Pb2FeTeO6 (No. 225)
functional: GGA-PBEsol
density: 8.883 g/cc
⟨dNN⟩: 2.166 Å
length of lattice vector a: 8.035 Å
average distance from the Pb site to its 12 nearest neighbors: 2.841 Å

NaInSTe (No. 24)
functional: GGA-PBEsol
density: 4.045 g/cc
⟨dNN⟩: 2.631 Å
length of lattice vector a: 6.646 Å
b-axis length: 7.012 Å
unit-cell edge length c: 10.48 Å
average distance from the Na site to its 4 nearest neighbors: 2.943 Å

CsLaCl4 (No. 166)
functional: GGA-PBEsol
density: 3.518 g/cc
⟨dNN⟩: 2.922 Å
length of lattice vector a: 5.025 Å
unit-cell edge length c: 26.79 Å
average distance from the La site to its 8 nearest neighbors: 2.917 Å

PTaO4 (No. 65)
functional: GGA-PBEsol
density: 8.082 g/cc
⟨dNN⟩: 1.765 Å
length of lattice vector a: 6.480 Å
b-axis length: 6.552 Å
unit-cell edge length c: 2.671 Å
average distance from the Ta site to its 6 nearest neighbors: 2.092 Å

Ge2Sc2Te5 (No. 164)
functional: rev-vdW-DF2
density: 5.646 g/cc
⟨dNN⟩: 2.917 Å
length of lattice vector a: 4.170 Å
unit-cell edge length c: 17.05 Å
average distance from the Sc site to its 6 nearest neighbors: 2.953 Å

CdMgSSe (Pmm2)
functional: r²SCAN
density: 4.003 g/cc
⟨dNN⟩: 2.515 Å
length of lattice vector a: 4.175 Å
b-axis length: 4.194 Å
unit-cell edge length c: 5.869 Å
average distance from the Mg site to its 4 nearest neighbors: 2.515 Å

Na2FeCdAs2 (No. 115), spins alternating (110) planes
functional: GGA-PBEsol
density: 4.881 g/cc
⟨dNN⟩: 2.766 Å

VTaO4 (No. 36)
functional: GGA-PBE
remark: not the ground state
density: 6.738 g/cc
⟨dNN⟩: 1.932 Å
length of lattice vector a: 3.573 Å
b-axis length: 16.25 Å
unit-cell edge length c: 5.022 Å
average distance from the V site to its 7 nearest neighbors: 2.168 Å

CdAgZn2 (No. 225)
functional: GGA-PBEsol
density: 9.102 g/cc
⟨dNN⟩: 2.750 Å
length of lattice vector a: 6.351 Å
average distance from the Cd site to its 8 nearest neighbors: 2.750 Å

Cd2C (Fm-3m)
functional: GGA-PBEsol
density: 8.203 g/cc
⟨dNN⟩: 2.497 Å
length of lattice vector a: 5.767 Å
average distance from the Cd site to its 4 nearest neighbors: 2.497 Å

CuCr4AlTe8 (No. 216), +1.2% uniaxial strain along [110]
functional: GGA-PBE
density: 5.927 g/cc
⟨dNN⟩: 2.667 Å
distance from copper to the closest atom in its first coordination shell: 2.629 Å
maximum distance from Cu to its first-shell neighbors: 2.629 Å
mean transverse normal strain: -0.379 %

WMoO4 (No. 14)
functional: GGA-PBEsol
density: 8.739 g/cc
⟨dNN⟩: 1.963 Å
length of lattice vector a: 5.369 Å
b-axis length: 4.933 Å
unit-cell edge length c: 5.616 Å
∠(a, c) of the conventional cell: 118.6 degrees

HgCdOSe (No. 156)
functional: GGA-PBEsol
density: 7.696 g/cc
⟨dNN⟩: 2.341 Å
length of lattice vector a: 3.901 Å
unit-cell edge length c: 6.680 Å
average distance from the Cd site to its 3 nearest neighbors: 2.303 Å

BeZn3Te4 (Cm), Cm order with 46% unlike pairs
functional: GGA-PBE
density: 5.400 g/cc
⟨dNN⟩: 2.554 Å
length of lattice vector a: 14.80 Å
b-axis length: 8.540 Å
unit-cell edge length c: 7.390 Å
∠(a, c) of the conventional cell: 109.6 degrees

ScAl3N4 (P3m1)
functional: GGA-PBE
density: 3.259 g/cc
⟨dNN⟩: 1.927 Å
length of lattice vector a: 3.217 Å
unit-cell edge length c: 10.34 Å
average distance from the Sc site to its 4 nearest neighbors: 2.053 Å

body-centered cubic aluminum
functional: GGA-PBEsol
density: 2.702 g/cc
⟨dNN⟩: 2.782 Å
length of lattice vector a: 3.213 Å
shortest Al nearest-neighbor distance: 2.782 Å
lab value: Al (fcc, Fm-3m): density = 2.7 g/cm³